First-principles data

Ir2BaP2 (I4/mmm), r2SCAN structure
functional: r2SCAN + SOC
ρλ along the a axis at constant λ: 14.9 ×10⁻¹⁶ Ω m²
resistivity–mean free path product for transport along c, constant-λ approximation: 17.4 ×10⁻¹⁶ Ω m²
resistivity × mean free path (constant MFP, based on direction-averaged conductivity): 15.6 ×10⁻¹⁶ Ω m²

gas-phase reaction BeBr2 → BeBr + Br
functional: a collision-limit estimate on ωB97M(2)//PBE0-D3(BJ)
remark: not checked against measurements
upper limit of log10 k∞ (k∞ in s⁻¹) at 200 °C: -34.6
upper limit of log10 k∞ (k∞ in s⁻¹) at 300 °C: -25.7
upper limit of log10 k∞ (k∞ in s⁻¹) at 400 °C: -19.5

Si0.5Ge0.5(100)-(2×1), with one H on each dimer atom, C atom (in C6H18HfN3; bonded to 3 H and N; one of 6 alike) of the adsorbed product of the step Si-H* + Hf(NMe2)4 → Si-Hf(NMe2)3* + HNMe2, coverage 0.82 per nm²
functional: r2SCAN ΔSCF on r2SCAN+rVV10 geometries
remark: its lab check passed, but had no case like this; one random arrangement of the alloy; the product may have lower forms
C 1s core-level binding energy (CLBE, from the surface's pre-adsorption vacuum level, aligned to one measured peak): 290.81 eV

gas-phase dissociative ionization e⁻ + BMe3(NCMe) → BMe3 + MeCN⁺ + 2 e⁻, NCMe: acetonitrile
functional: PBE0-D3(BJ)//ωB97X-D3(BJ)
remark: not checked against measurements
thermochemical reaction threshold ΔE(0 K): 11.99 eV

α-alumina, complex of hydrogen at an interstitial site and hydrogen at an interstitial site, charge +1, spin 1/2, about C1 symmetry, nucleus: H with 1 O at 1.06 Å and 1 H at 1.14 Å, part of the defect, 1.14 Å from the atom with the most spin
functional: r2SCAN on HSE06 geometries
remark: this charge is never the stable one
A_iso(¹H): 65.2 MHz
¹H anisotropic hyperfine constant b (A∥ = a + 2b): 46.6 MHz
site spin magnetisation (Voronoi-cell integration): 0.083 electrons

monoclinic (P21/c) Hf0.5Zr0.5O2, clamped to the polar phase's (001) plane at -3% biaxial strain, in its own lowest orientation, one quasi-random Hf16Zr16O64 cell
functional: r2SCAN+rVV10
remark: not checked against measurements
shortest edge length of the pseudo-cubic unit cell: 4.889 Å
intermediate edge length of the pseudocubic cell: 5.093 Å
longest pseudocubic axis: 5.391 Å

SiBr3CH3* → SiBr2CH3* + Br* on the Si-terminated tetragonal MoSi2(112) surface
functional: harmonic transition-state theory on RPBE//rev-vdW-DF2
remark: the reactant is unbound in this method, so this means little
log10(kf/s⁻¹) at 200 °C: 3.7
log10(kf/s⁻¹) at 300 °C: 5.2
log10(kf/s⁻¹) at 400 °C: 6.3

a-HfO2 (6.7 OH/nm²), reaction O-H* + Hf(NEtMe)4 → O-Hf(NEtMe)3* + HNEtMe (Hf(NEtMe)4 = tetrakis(ethylmethylamido)hafnium) at a full inhibitor layer of bis(dimethylamino)dimethylsilane (bound by SiMe2(NMe2)2 + H* → SiC4H12N* + C2H7N; 1.7 per nm²), less one molecule per cell,, 1.19 nm² cell, gas at 10 Pa
functional: transition-state theory on rev-vdW-DF2//r2SCAN+rVV10
remark: not checked against measurements; crowded by its periodic images; one patch of a glass that a learned potential made; other bonds change too; with estimated vibrations
activation energy of the reaction from the adsorbed state, from the local Arrhenius slope at 250 °C: 0.13 eV
log10 k_fwd (k_fwd in s⁻¹, adsorbed reactant) at 250 °C: 8.1

clean Mo(110), F atom (bonded to Si, and to Mo of the surface; one of 3 alike) of intact adsorbed SiF4, coverage 0.89 per nm²
functional: RPBE ΔSCF on r2SCAN+rVV10 geometries
remark: its lab check passed, but had no case like this; at best metastable, as a reacted form is lower
F 1s core-electron binding energy (CEBE) from EF on a scale anchored to one measured line: 685.11 eV

anti-rutile dititanium nitride, averaged over orientations, single crystal with fully diffuse surfaces
functional: RPBE + a Boltzmann size-effect model
remark: not checked against measurements; its bulk resistivity comes from a calculation that missed its lab check
resistivity of a 5 nm wide square wire at 295 K: 63.1 micro-ohm cm
resistivity of a 10 nm wide square wire at 295 K: 46.0 micro-ohm cm
resistivity of a 20 nm wide square wire at 295 K: 37.7 micro-ohm cm
resistivity of a 50 nm wide square wire at 295 K: 33.1 micro-ohm cm

one Co atom on free-standing pristine monolayer 1H-WS2
functional: rev-vdW-DF2 on r2SCAN+rVV10 geometries
remark: the same calculation in r2SCAN+rVV10 missed its lab check
E_bind at the most favourable binding site, free-atom reference, positive when bound: 2.50 eV
transition-state energy for penetration relative to the free atom: 0.46 eV

amorphous In-Ga mixed oxide with a molar In-to-Ga ratio of 1:2, Ga atom (bonded to 5 O; 3.78 Å from the defect) at an O vacancy (charge +2; the missing O was bonded to 2 In and 1 Ga; nearest metals Ga at 2.1 Å, In at 2.4 Å, In at 2.7 Å, Ga at 3.0 Å and Ga at 3.4 Å)
functional: DFT (r2SCAN)
remark: such values missed their lab check; a learned potential made the glass
gallium-71 quadrupolar coupling C_Q: 18.5 MHz
EFG asymmetry parameter η: 0.77

indium-doped wurtzite AlN (16.7% of cation sites), (0001) film at -1% biaxial strain, one quasi-random Al40In8N48 cell, lowest unconstrained path found for polarization reversal in 48 formula units
functional: r2SCAN+rVV10
cell volume per cation at the saddle point: 22.28 Å^3
axial ratio c/a at the transition state: 1.662
computed VBM–CBM gap (at the transition state): 3.25 eV

(2×2)-O/Ru(0001) (0.25 ML, hcp hollow), surface Ru atom (bonded to 9 Ru, and to 2 C of the adsorbate; 1.1 Å below the adsorbate-free surface's top heavy atom) beside intact adsorbed C2H4, coverage 0.99 per nm²
functional: RPBE ΔSCF on r2SCAN+rVV10 geometries
Ru 3d5/2 core-electron binding energy (CEBE) from EF on a scale anchored to one measured line: 279.65 eV
Ru 3d5/2 BE shift from the substrate signal: -0.34 eV

GeSi3 (P-4m2), cadmium substitutional on silicon, an ordered alloy, on the 2g site with 2 Si + 2 Ge neighbours at a mean 2.38 Å
functional: DD-RSH-CAM
remark: a charge may not be stable; a further charge may be stable; this method missed its lab check
lowest stable defect charge state: -2 e

B- and P-doped silica glass with B:P:Si = 3:2:14 (simulated as Si28B6P4O75), reaction P=O + NH3 → P(NH2)-OH of one molecule with one P=O bond, at one 1.45 Å bond picked for a low transition state, with the attacked P bonded to O at 1.45, O at 1.56, O at 1.57 and O at 1.58 Å, and the double bond's O to P at 1.45 Å, the 2nd of 2 such
functional: PBE0-D3(BJ) on r2SCAN+rVV10 geometries
remark: not checked against measurements; the glass is a bond-switching model
relative energy ΔE of the reactant complex (free gas + empty glass = 0): -0.41 eV

In2Ba (Imma), r2SCAN structure, axes a < b < c
functional: PBEsol + Boltzmann transport with a constant mean free path
remark: the same calculation in r2SCAN missed its lab check
ordinary RH (B ∥ a, B → 0, 295 K): 3.61 ×10⁻¹⁰ m³/C
ordinary Hall coefficient for B ∥ b and ωcτ ≪ 1 at 295 K (RH < 0 for electrons): 8.17 ×10⁻¹⁰ m³/C
ordinary weak-field Hall coefficient at 295 K with the field along the c axis (negative for electron-like carriers): 2.96 ×10⁻¹⁰ m³/C
directionally averaged low-field Hall coefficient R0 at T = 295 K: 4.91 ×10⁻¹⁰ m³/C

gas-phase DEA pathway from WCl4(NH2) to the fragment anion NH2⁻ and its neutral counterpart WCl4
functional: r2SCAN-D4//ωB97X-D3(BJ)
remark: not checked against measurements
thermochemical reaction threshold ΔE(0 K): 2.58 eV

titanium replacing one aluminum atom in the outermost layer of the (110) surface of RuAl terminated by aluminum and ruthenium
functional: r2SCAN+rVV10 on rescaled rev-vdW-DF2 geometries
remark: the same calculation in rev-vdW-DF2 missed its lab check on pure metals; the slab may have a lower magnetic state
substitution energy of Ti for Al relative to bulk Ti and bulk Al: -0.32 eV
E_seg (vs. equivalent site 4.2 Å deep, negative when this site is preferred): 0.35 eV

amorphous In-Ga-Zn oxide (In:Ga:Zn = 4:2:3), Zn atom (bonded to 4 O at 1.92 to 2.15 Å), defect-free, quenched sample 4
functional: LAK on r2SCAN geometries
remark: such values missed their lab check; a learned potential made the glass
C_Q(⁶⁷Zn): -27.2 MHz

silicon, ruthenium at an interstitial site, charge -1, spin 1/2, about D2d symmetry, nucleus: Si with 4 Si at 2.31 to 2.38 Å and 1 Ru at 2.44 Å, 2.44 Å from the atom with the most spin, mean of 4 alike
functional: DD-PBE0 on HSE06 geometries
remark: the isotropic part lacks core polarization
²⁹Si a_iso: -6.40 MHz
axial component b of the ²⁹Si hyperfine tensor (A∥ = a + 2b): -8.47 MHz

copper (Fm-3m), Ru_Cu–Cl_Cu defect pair, 108-site supercell
functional: RPBE on rescaled r2SCAN geometries
remark: the same calculation in r2SCAN missed its lab check on indium's pairs in Cu and Ag; the interaction reaches far, so further shells and periodic images may matter
binding energy of the lowest-energy configuration found (positive = attractive): 0.070 eV

bare Mo(110) versus 4H-SiC(0001), with one OH on each top Si atom, initial uptake of MoCl5 after the inhibitor aniline (100 Pa; a full layer wherever it stays), precursor at 10 Pa
functional: transition-state theory on rev-vdW-DF2//r2SCAN+rVV10 (no better than guessing on published processes)
remark: this method missed its lab check on sticking probabilities; first steps on ideal surfaces, not a film's selectivity; the limits are for a further step that takes 1 s or no time; this approach missed its lab check on selectivity; uptake on hydroxylated SiC may be too high
log₁₀ of uptake rate on Mo(110) over hydroxylated SiC (lower limit, 250 °C): 6.5
upper end of the estimated range of log10 of the Mo(110) versus hydroxylated SiC uptake-rate ratio at 250 °C: 9.4

a-TiO2 (4.1 OH/nm²), reaction O-H* + TiCl4 → O-TiCl3* + HCl at a full inhibitor layer of bis(dimethylamino)dimethylsilane (bound by SiMe2(NMe2)2 + H* → SiC4H12N* + C2H7N; 2.0 per nm²), 1.46 nm² cell, gas at 10 Pa
functional: transition-state theory on optB88-vdW//r2SCAN+rVV10
remark: not checked against measurements; from a constrained structure, not a true saddle; one patch of a glass that a learned potential made; the products lie above the transition state; with estimated vibrations
log10 of the net rate per site in s⁻¹ at 150 °C, ignoring competing reactions: -0.5
log10 of the net rate per site in s⁻¹ at 250 °C, ignoring competing reactions: 0.1
log10 of the net rate per site in s⁻¹ at 350 °C, ignoring competing reactions: 0.5

Ti2AlN (P63/mmc), W on Al's site
functional: DFT (r2SCAN)
Bader charge on W: -2.20 e
magnetic moment on the W atom: 0.0 μ_B
Ω_rel: -0.3 Å^3
nearest W–Ti separation: 2.80 Å
nearest W–Al separation: 2.93 Å

Al-site Ta at the [001] symmetric tilt Σ5 (210) boundary in the L1₂ intermetallic Al3Sc, substituting for Al 3.9 Å from the boundary plane, one solute atom per 1.12 nm²
functional: DFT (r2SCAN)
remark: not checked against measurements
segregation energy E_seg (zero: solute substituting in bulk Al3Sc, negative: bound): -0.45 eV

O-centered Hf₂O dangling bond near the monolayer WS2–amorphous HfO2 interface after H addition, 1.2 Å into the amorphous HfO2 from interface 1
functional: r2SCAN+rVV10
remark: one site in one model; a lower structure may be missing; not checked against measurements
passivation reaction energy (negative if exothermic) exchanging atoms with H2 molecules (Fermi level at mid-gap of monolayer WS2): -1.58 eV

In2AgNa3 (Fd-3m), r2SCAN structure
functional: r2SCAN + Boltzmann transport with a constant relaxation time
remark: this method missed its lab check on Hall coefficients for a constant mean free path; may not be converged
ordinary RH (295 K, B → 0): 16.8 ×10⁻¹⁰ m³/C

the gas-phase reaction MoCl5 + SiH3NHSiH3 → Mo(N(SiH3)2)Cl4 + HCl, second reactant: a molecular model of an imide bridge; surface modeled: silicon nitride
functional: transition-state theory with Eckart tunneling on ωB97M-V//ωB97X-D3(BJ) (ωB97X-V for some structures)
remark: not checked against measurements
log10 of the per-collision reaction probability at 100 °C in the high-pressure limit: -11.5
log10 of the per-collision reaction probability at 200 °C in the high-pressure limit: -10.5
log10 of the per-collision reaction probability at 300 °C in the high-pressure limit: -9.8
log10 of the per-collision reaction probability at 400 °C in the high-pressure limit: -9.2

methylated amorphous SiO2 (a model of SiOCH), with 2.8 Si-CH3 and 1.4 OH per nm², carrying the product of O-H* + Ru(cymene)(chd) → O-Ru(cymene)(chd·H)*, reaction Ru(cymene)(chd·H)* + H2 → Ru(chd·H)(H2)* + cymene (with further changes of bonds), 1.45 nm² cell
functional: r2SCAN+rVV10
remark: one patch of a glass that a learned potential made; other bonds change too; the slab may have a lower form
d_Ru-H (new bond, product state): 1.71 Å

amorphous InGaZnO_x (In/Ga/Zn molar ratio 1/1/4), Zn atom (bonded to 4 O at 1.96 to 2.05 Å) (the lower in coupling of 2 such), defect-free, quenched sample 4
functional: r2SCAN with semicore states
remark: such values missed their lab check; a learned potential made the glass
C_Q(⁶⁷Zn): 18.9 MHz

dissociative electron attachment to gas-phase CF3CHO yielding F⁻ and CF2CHO, parent molecule: trifluoroacetaldehyde
functional: r2SCAN-D4//ωB97X-D3(BJ)
remark: not checked against measurements
thermochemical reaction threshold ΔE(0 K): 1.30 eV